Ti2PdAg (P4/mmm) was studied in DFT (PBEsol), where its second-order elastic constant C33 equals 209.0 GPa, its second-order elastic constant C44 equals 81.42 GPa, its VRH Poisson's ratio equals 0.338, its polycrystalline longitudinal sound velocity equals 5.157 km/s, its isotropic aggregate V_S equals 2.552 km/s and its Debye temperature derived from elastic moduli equals 341.2 K. ordered Mg0.75Zn0.25Pt (I4/mmm) was studied in DFT (PBEsol), where its second-order elastic constant C33 equals 176.9 GPa, its second-order elastic constant C44 equals 89.92 GPa, its VRH Poisson's ratio equals 0.307, its polycrystalline longitudinal sound velocity equals 4.343 km/s, its isotropic aggregate V_S equals 2.291 km/s and its Debye temperature derived from elastic moduli equals 309.6 K. Ti5Pt3 (P-4m2) was studied in hybrid DFT (HSE06), where its second-order elastic constant C33 equals 361.7 GPa, its second-order elastic constant C44 equals 80.69 GPa, its VRH Poisson's ratio equals 0.298, its polycrystalline longitudinal sound velocity equals 5.323 km/s, its isotropic aggregate V_S equals 2.854 km/s and its Debye temperature derived from elastic moduli equals 380.8 K. LaScZn4 (P6/mmm) was studied in DFT (PBEsol), where its second-order elastic constant C33 equals 118.8 GPa, its second-order elastic constant C44 equals 24.44 GPa, its ħω_p (directional average) equals 3.622 eV, its in-plane Drude plasma frequency equals 3.809 eV, its free-carrier plasma energy in the c direction equals 3.215 eV and its ρ_0λ averaged over transport directions equals 14.51 10⁻¹⁶ Ω m². BaAu2Ga2 (I4/mmm) was studied in DFT (PBEsol), where its second-order elastic constant C33 equals 87.59 GPa, its second-order elastic constant C44 equals 30.94 GPa, its ħω_p (directional average) equals 5.356 eV, its in-plane Drude plasma frequency equals 6.024 eV, its free-carrier plasma energy in the c direction equals 3.673 eV and its ρ_0λ averaged over transport directions equals 11.85 10⁻¹⁶ Ω m². Within hybrid DFT (HSE06), IrRhPt4Al6 (I4/mmm) is found to have a second-order elastic constant C33 of 203.9 GPa, a second-order elastic constant C44 of 90.31 GPa, a VRH Poisson's ratio of 0.330, a polycrystalline longitudinal sound velocity of 4.809 km/s, an isotropic aggregate V_S of 2.420 km/s and a Debye temperature derived from elastic moduli of 334.3 K. Ti3NbC2N2 (P4mm) was studied in DFT (PBEsol), where its second-order elastic constant C33 equals 636.4 GPa, its second-order elastic constant C44 equals 176.6 GPa, its VRH Poisson's ratio equals 0.219, its polycrystalline longitudinal sound velocity equals 9.695 km/s, its isotropic aggregate V_S equals 5.814 km/s and its Debye temperature derived from elastic moduli equals 891.0 K. ZrNiSi (P-62m) was studied in DFT (PBEsol), where its second-order elastic constant C33 equals 287.8 GPa, its second-order elastic constant C44 equals 129.8 GPa, its VRH Poisson's ratio equals 0.290, its polycrystalline longitudinal sound velocity equals 6.523 km/s, its isotropic aggregate V_S equals 3.546 km/s and its Debye temperature derived from elastic moduli equals 481.8 K. Within optB86b-vdW, Mg2NbPd3 (P4/mmm) is found to have a second-order elastic constant C33 of 157.8 GPa, a second-order elastic constant C44 of 82.73 GPa, a VRH Poisson's ratio of 0.303, a polycrystalline longitudinal sound velocity of 5.059 km/s, an isotropic aggregate V_S of 2.691 km/s and a Debye temperature derived from elastic moduli of 356.8 K. Ta2CSe2 (R-3m) was studied in rVV10, where its second-order elastic constant C33 equals 61.46 GPa, its second-order elastic constant C44 equals 9.83 GPa and its VRH Poisson's ratio equals 0.272. Within DFT (PBEsol), SrLaAg2Ge2 (P-3m1) is found to have a second-order elastic constant C33 of 57.13 GPa, a second-order elastic constant C44 of 31.78 GPa, a ħω_p (directional average) of 2.988 eV, an in-plane Drude plasma frequency of 3.120 eV, a free-carrier plasma energy in the c direction of 2.703 eV and a ρ_0λ averaged over transport directions of 21.64 10⁻¹⁶ Ω m². Within DFT (PBEsol), WPt5Al4 (P4/mmm) is found to have a second-order elastic constant C33 of 281.0 GPa, a second-order elastic constant C44 of 83.63 GPa, a VRH Poisson's ratio of 0.364, a polycrystalline longitudinal sound velocity of 4.648 km/s, an isotropic aggregate V_S of 2.150 km/s and a Debye temperature derived from elastic moduli of 296.4 K. Cs2YLuS4 (P-3m1) was studied in DFT (PBEsol), where its second-order elastic constant C33 equals 94.64 GPa, its second-order elastic constant C44 equals 26.56 GPa, its VRH Poisson's ratio equals 0.249, its polycrystalline longitudinal sound velocity equals 4.090 km/s, its isotropic aggregate V_S equals 2.364 km/s and its Debye temperature derived from elastic moduli equals 259.6 K. Within rVV10, TiPtS2Se2 (P-3m1) is found to have a second-order elastic constant C33 of 41.06 GPa, a second-order elastic constant C44 of 14.18 GPa and a VRH Poisson's ratio of 0.271. Within DFT (PBEsol), CsRbK2OI2 (I4mm) is found to have a second-order elastic constant C33 of 22.72 GPa, a second-order elastic constant C44 of 1.97 GPa and a VRH Poisson's ratio of 0.315. TiWIr6 (P4/mmm) was studied in DFT (PBEsol), where its second-order elastic constant C33 equals 597.7 GPa, its second-order elastic constant C44 equals 287.0 GPa, its VRH Poisson's ratio equals 0.228, its polycrystalline longitudinal sound velocity equals 5.756 km/s, its isotropic aggregate V_S equals 3.418 km/s and its Debye temperature derived from elastic moduli equals 465.4 K.